crystal  system  theory  remark  result
a shorted capacitor of polar (Pca21) Hf0.5Zr0.5O2 (001) between N-ended TiN(111) electrodes  8 cation planes thick, ordered alloy, rock-salt TiN strained to fit the film, abrupt single-domain model, polarization counted from cubic fluorite, with 1/2 H added for each outermost cation at its top interface, polarized toward the top interface  LDA on r2SCAN+rVV10 geometries  not checked against measurements; an electrode reconstructed  out-of-plane internal field E_int in the film (positive if parallel to the polarization) 7.0 MV/cm
metal-ferroelectric-metal stack of (001)-oriented P4mm PbZr0.5Ti0.5O3 and Cr(001) electrodes at zero bias  17 cation planes thick, ending in PbO, ordered alloy, bcc Cr strained to fit the film, abrupt single-domain model  LDA on r2SCAN+rVV10 geometries  not checked against measurements; sensitive to spin; a band edge is near the Fermi level in r2SCAN+rVV10, so carriers may spill into the film  out-of-plane internal field E_int in the film (positive if parallel to the polarization) 0.3 MV/cm
shorted Hf0.5Zr0.5O2 FeCAP (Pca21 phase, (001) orientation) with RuAl(110) on both sides  8 cation planes thick, ordered alloy, CsCl-type RuAl strained to the film, abrupt single-domain model, polarization referenced to cubic fluorite, 1/2 F added per outermost cation at the top interface, P pointing toward the top interface  RPBE on r2SCAN+rVV10 geometries  not checked against measurements  out-of-plane internal field E_int in the film (positive if parallel to the polarization) 2.7 MV/cm
short-circuited LaNiO3(001)/HfO2(001)/LaNiO3(001) capacitor with a polar Pca2_1 film and LaO-terminated electrodes  thickness 8 cation planes, electrode cubic perovskite LaNiO3 matched to the film lattice, ideal abrupt monodomain model, polarization measured from the cubic fluorite reference  RPBE on r2SCAN+rVV10 geometries  not checked against measurements; the electrode is strained by up to 6.6%; an electrode reconstructed  out-of-plane internal field E_int in the film (positive if parallel to the polarization) -1.8 MV/cm
ferroelectric Pca2_1 ZrO2(111) film sandwiched between Ru(0001) electrodes under short-circuit conditions  6 cation planes thick, hcp Ru strained to fit the film, abrupt single-domain model, polarization counted from cubic fluorite, with 1 O added for each outermost cation at its top interface, polarized away from the top interface  RPBE on r2SCAN+rVV10 geometries  not checked against measurements  out-of-plane internal field E_int in the film (positive if parallel to the polarization) -3.0 MV/cm
a shorted capacitor of wurtzite ZnO (0001) between Zr-ended ZrN(111) electrodes  8 cation planes thick, rock-salt ZrN strained to fit the film, single domain  PBEsol on r2SCAN+rVV10 geometries  not checked against measurements; an interface reacted; sensitive to the k-mesh; a band edge is near the Fermi level in r2SCAN+rVV10, so carriers may spill into the film  out-of-plane internal field E_int in the film (positive if parallel to the polarization) -0.2 MV/cm
shorted capacitor of polar (Pca21) Hf0.5Zr0.5O2 (001) on Ti-ended TiN(111) and under Al(111)  8 cation planes thick, ordered alloy, rock-salt TiN and fcc Al strained to fit the film, abrupt single-domain model, polarization counted from cubic fluorite, polarized toward the top interface  PBEsol on r2SCAN+rVV10 geometries  not checked against measurements; the top electrode is strained by up to 6.9%; an electrode reconstructed  out-of-plane internal field E_int in the film (positive if parallel to the polarization) 3.8 MV/cm
wurtzite Al0.75Y0.25N(0001) sandwiched between short-circuited B-terminated ZrB2(0001) electrodes  t = 8 cation layers, ordered zigzag chains of minority cations, ZrB2 (AlB2 type) strained to film, monodomain, abrupt interfaces  RPBE on r2SCAN+rVV10 geometries  not checked against measurements; the electrode is strained by up to 5.6%  out-of-plane internal field E_int in the film (positive if parallel to the polarization) 5.4 MV/cm
wurtzite Al0.75Y0.25N(0001) film sandwiched between two Mo(110) electrodes under short-circuit boundary conditions  8 cation planes thick, ordered alloy with zigzag chains of the minority cation, bcc Mo strained to the film, single domain  PBEsol on r2SCAN+rVV10 geometries  not checked against measurements; the electrode is strained by up to 5.1%; an interface reacted  out-of-plane internal field E_int in the film (positive if parallel to the polarization) 3.8 MV/cm
shorted MIM capacitor with Pt(110) electrodes and a tetragonal (P42/nmc) Hf0.5Zr0.5O2(100) dielectric  8 cation planes thick, ordered alloy, clamped to the polar phase's lattice, pseudocubic indices, fourfold axis in the plane along the polar phase's long axis, fcc Pt strained to fit the film, abrupt single-domain model  PBEsol on r2SCAN+rVV10 geometries  not checked against measurements; the electrode is strained by up to 5.7%; an electrode reconstructed  OOP electric field magnitude in the film 0.2 MV/cm
polar Pca2_1 HfO2(001) slab between the Hf faces of two HfN(111) electrodes shorted together  thickness: 8 cation planes, electrodes: HfN (B1) strained to the film, model: abrupt single-domain, P reference: cubic fluorite  r2SCAN+rVV10  not checked against measurements; the electrode is strained by up to 5.8%  out-of-plane internal field E_int in the film (positive if parallel to the polarization) 4.1 MV/cm
ferroelectric Pca2_1 HfO2(111) film sandwiched between Ru(0001) electrodes under short-circuit conditions  t = 10 cation layers, hcp Ru strained to film, monodomain, abrupt interfaces, P = 0 for cubic fluorite  RPBE on r2SCAN+rVV10 geometries  not checked against measurements  out-of-plane internal field E_int in the film (positive if parallel to the polarization) 1.0 MV/cm
zero-bias (short-circuit) wurtzite GaN(0001) capacitor with two NiO2-terminated LaNiO3(001) contacts  8 cation planes, cubic perovskite LaNiO3 adopting the film's in-plane lattice, monodomain film  LDA on r2SCAN+rVV10 geometries  not checked against measurements; an electrode reconstructed; an interface reacted; sensitive to spin  out-of-plane internal field E_int in the film (positive if parallel to the polarization) -0.3 MV/cm
polar Pca2_1 Hf0.5Zr0.5O2(001) slab between the O faces of two RuO2(100) electrodes shorted together  8 cation planes thick, ordered alloy, rutile RuO2 strained to fit the film, abrupt single-domain model, polarization counted from cubic fluorite, with 1/2 O removed and 1/2 N added for each outermost cation at its top interface, polarized away from the top interface  TASK on r2SCAN+rVV10 geometries  not checked against measurements; an electrode reconstructed; sensitive to spin  out-of-plane internal field E_int in the film (positive if parallel to the polarization) -6.0 MV/cm
a shorted capacitor of tetragonal (P4mm) PbZr0.5Ti0.5O3 (001) between SrO-ended SrVO3(001) electrodes  17 cation planes thick, ending in (Zr,Ti)O2, ordered alloy, cubic perovskite SrVO3 strained to fit the film, abrupt single-domain model  RPBE on r2SCAN+rVV10 geometries  not checked against measurements; sensitive to spin; carriers spilled into the film in r2SCAN+rVV10, so barriers and fields reflect a pinned band edge, not the interface  out-of-plane internal field E_int in the film (positive if parallel to the polarization) -5.2 MV/cm
polar Pca2_1 HfO2(001) slab between the N faces of two VN(111) electrodes shorted together  thickness: 8 cation planes, electrodes: VN (B1) strained to the film, model: abrupt single-domain, P reference: cubic fluorite  RPBE on r2SCAN+rVV10 geometries  not checked against measurements; an electrode reconstructed  out-of-plane internal field E_int in the film (positive if parallel to the polarization) 11.3 MV/cm
a shorted capacitor of polar (Pca21) ZrO2 (001) between N-ended HfN(111) electrodes  8 cation planes thick, rock-salt HfN strained to fit the film, abrupt single-domain model, polarization counted from cubic fluorite  RPBE on r2SCAN+rVV10 geometries  not checked against measurements; an electrode reconstructed  out-of-plane internal field E_int in the film (positive if parallel to the polarization) 0.9 MV/cm
ferroelectric Pca2_1 Hf0.5Zr0.5O2(001) film sandwiched between Mo(110) electrodes under short-circuit conditions  8 cation planes, ordered alloy, bcc Mo strained to fit the film, single-domain abrupt model, P vs cubic fluorite, top-interface electrode layer of Pt instead of Mo, P↓ away from the top  RPBE on r2SCAN+rVV10 geometries  not checked against measurements; an electrode reconstructed  out-of-plane internal field E_int in the film (positive if parallel to the polarization) -3.8 MV/cm
shorted capacitor of polar (Pca21) Hf0.5Zr0.5O2 (001) on Ti-ended TiN(111) and under W(110)  8 cation planes thick, ordered alloy, rock-salt TiN and bcc W strained to fit the film, abrupt single-domain model, polarization counted from cubic fluorite, polarized away from the top interface  LDA on r2SCAN+rVV10 geometries  not checked against measurements; the film became distorted at an interface  out-of-plane internal field E_int in the film (positive if parallel to the polarization) -4.8 MV/cm